Relaxed structures from a DFT study of the reaction SiH2I2* → SiH2I* + I* on Si-terminated IrSi(011) (axes b < a < c) precovered with 4.4 PF3 per nm²

They can include metastable forms and reference structures, such as a clean host or a free molecule. Learned potentials proposed many of the starting structures, and made any amorphous part.

A slab (F21Ir48P7Si48), relaxed in rev-vdW-DF2 with the first 48 atoms held:
124
Lattice="13.176 0 0 -5.5698 11.9409 0 0 0 27.5" pbc="T T F"
Si 6.923 2.416 6
Si -0.296 2.818 6
Si 2.237 5.401 6
Si 8.194 5.803 6
Si -2.449 8.386 6
Si 3.507 8.788 6
Si 6.04 11.371 6
Si -1.179 11.774 6
Ir 0.398 0.6 6.788
Ir 4.62 2.107 6.788
Ir 8.888 3.585 6.788
Ir -0.066 5.092 6.788
Ir 4.201 6.571 6.788
Ir 8.423 8.078 6.788
Ir -0.485 9.556 6.788
Ir 3.737 11.063 6.788
Ir 6.696 0.194 7.05
Ir 10.963 1.672 7.05
Ir 2.009 3.179 7.05
Ir 6.277 4.657 7.05
Ir -2.677 6.164 7.05
Ir 1.59 7.643 7.05
Ir 5.812 9.15 7.05
Ir -3.096 10.628 7.05
Si 2.703 0.961 7.837
Si 8.66 1.364 7.837
Si 11.193 3.947 7.837
Si 3.973 4.349 7.837
Si 6.506 6.932 7.837
Si -0.713 7.334 7.837
Si 1.82 9.917 7.837
Si 7.777 10.319 7.837
Si 12.434 0.724 8.916
Si 5.215 1.126 8.916
Si 7.747 3.709 8.916
Si 0.528 4.111 8.916
Si 3.061 6.694 8.916
Si 9.018 7.096 8.916
Si -1.625 9.68 8.916
Si 4.331 10.082 8.916
Ir 10.131 0.415 9.704
Ir 1.222 1.894 9.704
Ir 5.444 3.401 9.704
Ir 9.712 4.879 9.704
Ir 0.758 6.386 9.704
Ir 5.025 7.864 9.704
Ir -3.929 9.371 9.704
Ir 0.339 10.849 9.704
Ir 3.301 0.002 9.896
Ir 7.541 1.505 9.906
Ir -1.379 2.988 9.903
Ir 2.847 4.494 9.912
Ir 7.101 5.967 9.901
Ir -1.837 7.465 9.905
Ir 2.421 8.95 9.903
Ir 6.65 10.452 9.899
Si 3.51 2.28 10.706
Si 9.473 2.679 10.767
Si -1.127 5.23 10.788
Si 4.782 5.665 10.787
Si 7.348 8.211 10.766
Si 0.106 8.624 10.761
Si 2.689 11.189 10.756
Si -4.614 11.652 10.765
Si 6.206 2.485 11.826
Si 8.551 5.147 11.844
Si -3.187 8.417 11.842
Si -0.795 11.052 11.828
Si 5.295 11.419 11.849
Si 0.082 2.151 11.873
Si 1.455 5.462 11.883
Si 3.876 8.096 11.868
Ir 6.889 0.247 12.471
Ir 10.949 1.884 12.508
Ir 6.287 4.861 12.534
Ir -2.504 6.234 12.528
Ir 1.577 7.84 12.537
Ir 5.996 9.214 12.516
Ir -3.111 10.813 12.469
Ir 2.155 3.271 12.576
Ir 4.212 1.305 12.74
Ir 8.294 2.821 13.229
Ir -0.5 4.302 13.208
Ir 3.655 5.844 13.184
Ir 8.03 7.28 13.209
Ir -1.034 8.872 13.209
Ir 3.334 10.251 13.197
Ir 7.453 11.835 13.155
Si 9.129 0.633 13.342
Si 4.446 3.575 13.311
Si 8.232 9.604 13.315
Si 0.994 10.033 13.349
Si 1.916 1.055 13.375
Si 10.307 4.046 13.371
Si -0.284 6.641 13.426
Si 5.685 7.03 13.4
P -1.652 9.506 15.228
P 7.473 2.585 15.276
P 3.201 5.705 15.345
P 8.508 6.781 15.297
P 3.449 9.772 15.348
P 6.986 11.761 15.319
P -0.438 3.88 15.376
F 6.817 1.214 15.704
F -1.205 10.96 15.655
F -3.129 9.596 15.803
F 11.143 0.174 15.93
F 6.328 3.505 15.859
F 8.215 5.363 15.924
F -3.195 6.906 15.854
F 11.704 2.879 16.037
F 1.805 6.072 15.983
F 2.428 8.748 15.993
F 4.756 9.241 16.046
F 0.852 3.383 16.125
F 3.412 4.323 16.089
F 7.215 10.411 16.113
F 0.262 0.722 16.268
F -0.769 5.111 16.31
F 4.115 6.553 16.315
F 3.144 10.964 16.336
F 7.793 7.636 16.411
F -1.011 8.738 16.448
F 8.492 2.704 16.47
